Computed values

| Formula | Case | Method | Remark | Result |
|---|---|---|---|---|
| amorphous SiO2 with a surface F coverage of 4.1 nm⁻² | etch step (*O)2SiF2 + H(g) → (*O)SiHF2 + *O• (H• breaking the Si-O back bond, from the Si side), reactant geometry around one Si of the site: r(Si-F) = 1.56, 1.58 Å, r(Si-O) = 1.60, 1.61 Å, the 1.60 Å bond dissociates, in-plane cell area 1.45 nm² | HSE06-D3(BJ)//r2SCAN+rVV10 with a CCSD(T) cluster correction | this method missed its lab check on barriers; a lower path may exist; one patch of a glass that a learned potential made; one site of one small amorphous model; semilocal DFT tends to lower or remove radicals' barriers; the surface is metastable, as it has a lower form | energy barrier from the adsorbed reactants to the transition state 2.84 eV; ΔE_TS vs. isolated reactants 2.84 eV; energy barrier for the reverse reaction 0.79 eV; overall forward barrier (maximum energy rise between any two states in reaction order) 2.84 eV |
| otherwise clean GaN(11-20) surface | reaction CH3* + H* → CH4(g) (recombinative desorption) at two bonded surface atoms (Ga-CH3 and N-H), surface cell area 1.14 nm² | RPBE//r2SCAN+rVV10 | r2SCAN+rVV10 missed its lab check on barriers | reaction barrier 2.04 eV; reverse barrier from the adsorbed products 1.52 eV |
| Si(100)-(2×1), with one H on each dimer atom | etch step H2O2(g) → H2O (near the surface, with no covalent bond to it) + O (on the site's own Ge and its neighbour Si), with the surface's Ge-Si (the named bond) parted (the first reaction of H2O2 near the Ge-Si dimer bond of (*Si)2(*SiH)GeH; Ge in place of the reacting Si atom), 1.18 nm² cell | ωB97M-V//r2SCAN+rVV10 with a CCSD(T) cluster correction | r2SCAN+rVV10 missed its lab check on barriers; another bond may react more easily | intrinsic activation energy (relative to the adsorbed reactant) 1.11 eV; ΔE_TS (relative to the separated reactants) 0.89 eV; energy barrier for the back reaction 5.65 eV; largest cumulative energy rise between any state and a later one on the reaction pathway 1.11 eV |
| AlN(0001), with NH2 on three in four of the top Al atoms and NH3 on the rest, carrying the product of Mo(CO)6 → Mo(CO)5* + CO | reaction Mo(CO)5* + H2 → Mo(CO)5(H2) (which leaves the surface), 1.00 nm² cell | HSE06-D3(BJ)//r2SCAN+rVV10 | not checked against measurements; the polar slab has an unscreened field | E_a from the adsorbed state 0.96 eV; saddle-point energy relative to the isolated reactants 0.87 eV; ΔE, separated reactants → adsorbed products 0.33 eV; overall energy change of reaction from isolated reactants to isolated products 0.85 eV; product desorption energy 0.51 eV |
| a-Ta2O5 (4.7 OH/nm²) | reaction Hf(NEtMe)4 → Hf(NEtMe)3* + NEtMe* (Hf(NEtMe)4 = tetrakis(ethylmethylamido)hafnium), 1.27 nm² surface unit cell | r2SCAN+rVV10 | this method missed its lab check on barriers; crowded by its periodic images; one patch of a glass that a learned potential made; other bonds change too; the slab has a lower form | E_a from the adsorbed state 0.66 eV |
| otherwise H-covered Si(001)-2×1 | reaction SiH2CH3* → SiH* + CH4(g) (elimination from an adsorbed fragment; the group's CH3 leaves with one of its own H atoms) at the two atoms of one dimer (Ge-SiH2CH3 and Ge-H), 2.36 nm² cell | r2SCAN+rVV10 | not checked against measurements | reaction barrier 2.78 eV; reverse barrier from the adsorbed products 1.10 eV |
| otherwise H-passivated 4H-SiC (000-1) surface | reaction H(g) + SiH3* → SiH2* + H2(g) (abstraction by a radical) at a surface C atom, H* on a neighboring C, 0.98 nm² periodic cell | HSE06-D3(BJ)//r2SCAN+rVV10 with a ωB97M-V cluster correction | r2SCAN+rVV10 missed its lab check on barriers; the saddle may be that of another motion | E_a (from the adsorbed state) 0.03 eV; ΔE_TS (vs. separated reactants) 0.01 eV; reverse barrier from the adsorbed products 0.60 eV; overall activation energy (maximum energy increase from any state to any later state, including desorption) 0.05 eV |
| Al(111) with 8.2 F/nm² on the terrace | etch step *AlF + *F → AlF2(g) (the Al is an adatom, and takes F from the terrace), surface unit cell of 1.10 nm² | rev-vdW-DF2//r2SCAN+rVV10 | not checked against measurements; other bonds change too | reaction barrier with respect to the path's starting point 0.04 eV; reverse barrier from the adsorbed products 0.58 eV |
| Ru(0001) with 1.0 F/nm² on the terrace | etch step *RuO3 + *F → RuO3F(g) (the Ru is an adatom, and takes F from the terrace), surface unit cell of 1.01 nm² | r2SCAN+rVV10 | not checked against measurements; other bonds change too | activation energy E_a 0.44 eV |
| clean TiN(100) | reaction C2H5O* + H2 → EtOH + H* at a full inhibitor layer of ethanol (bound by EtOH → C2H5O* + ½ H2; 6.7 per nm²), 1.78 nm² surface unit cell | r2SCAN+rVV10 | this method missed its lab check on layers' densities and losses | E_a from the adsorbed state 0.45 eV; saddle-point energy relative to the isolated reactants 0.41 eV; ΔE, separated reactants → adsorbed products 0.34 eV; overall energy change of reaction from isolated reactants to isolated products 2.07 eV; product desorption energy 1.73 eV |
| native copper oxide modeled as Cu2O(100) with 5.6 bridging OH nm⁻² | reaction [C6H6N]* + MoCl5 → Cl* + [C6H6N]MoCl4 at a full inhibitor layer of aniline (bound by aniline + OH* → C6H6N* + H2O; 4.2 per nm²), less one molecule per cell,, 1.43 nm² surface unit cell | rev-vdW-DF2//r2SCAN+rVV10 | not checked against measurements; a structure isn't fully relaxed; from a constrained structure, not a true saddle; the adsorbed precursor is ionized, so this holds only at about one per cell | E_a from the adsorbed state 1.62 eV |
| a-Al2O3 (7.2 OH/nm²) | reaction nPrCOOH → C4H7O2* + H* (nPrCOOH = butanoic acid), 1.11 nm² surface unit cell | r2SCAN+rVV10 | this method missed its lab check on barriers; one patch of a glass that a learned potential made; the slab has a lower form | E_a from the adsorbed state 0.02 eV; saddle-point energy relative to the isolated reactants -1.54 eV |
| aminated monoclinic HfO2(001) with bridging NH2 and OH densities of 3.8 and 3.8 nm⁻² | etch step *Hf + *OH + HF(g) + NH3(g) → *Hf-F + H2O(g) + NH3(g) (HF turning OH into H2O, with NH3 as the proton's relay), surface unit cell of 1.06 nm² | ωB97M-V//r2SCAN+rVV10 | not checked against measurements; the barrier may be largely the molecule's release from another site; the surface is metastable, as it has a lower form | intrinsic activation energy (relative to the adsorbed reactant) 0.68 eV; ΔE_TS (relative to the separated reactants) -1.07 eV |
| Ge(100)-(2×1) passivated with one Cl per dimer atom (two per dimer) | etch step Cl2(g) → Cl (on its neighbour Ge) + Cl (on the site's own Ge), with the surface's Ge-Ge (the named bond) parted (the first reaction of Cl2 near the Ge-Ge back bond of (*Ge)2GeCl2; once the site has reacted with 1 Cl2), surface unit cell of 1.28 nm² | HSE06-D3(BJ)//r2SCAN+rVV10 | r2SCAN+rVV10 missed its lab check on barriers; another bond may react more easily; includes the strain of a crowded layer | intrinsic activation energy (relative to the adsorbed reactant) 0.59 eV; ΔE_TS (relative to the separated reactants) 0.35 eV; energy barrier for the back reaction 2.45 eV; largest cumulative energy rise between any state and a later one on the reaction pathway 0.59 eV |
| a-TiO2 (4.1 OH/nm²) | reaction MoCl5 → MoCl4* + Cl* (with one of the surface's O pulled off it and onto the Mo), 1.46 nm² surface unit cell | rev-vdW-DF2//r2SCAN+rVV10 | r2SCAN+rVV10 missed its lab check on barriers; a higher saddle may lie on the way; includes a surface proton's move; one patch of a glass that a learned potential made; other bonds change too | E_a from the adsorbed state 0.10 eV |
| bare Cu(111) | reaction BuCN → C5H8N* + H* (by C-H scission; BuCN = pentanenitrile), 0.88 nm² cell | r2SCAN+rVV10 | this method missed its lab check on barriers | E_a from the adsorbed state 1.23 eV; saddle-point energy relative to the isolated reactants 0.29 eV |